* RhTe6Br3 (space group R-3c): r2SCAN+rVV10 K0 23 GPa
* La2Cu4InAl3 (space group P-4m2): r2SCAN spectral reflectance R(λ) at 450 nm 52 %, spectral reflectance R(λ) at 550 nm 50 %, spectral reflectance R(λ) at 633 nm 50 %, spectral reflectance R(λ) at 650 nm 50 %
* Na2Mo2O5(SeO3)2 (space group C2/c): r2SCAN splitting of the top two valence bands 0.14 eV
* Gd10Si8O3 (space group P6/mmm): r2SCAN (remark: metallic, and in good metals electrons carry most of the heat) B/G ratio 1.53, longitudinal wave speed cL 5.04 km/s, vt 2.98 km/s, average elastic wave velocity vm 3.30 km/s, θ_Debye 361 K, κ_min 0.82 W/mK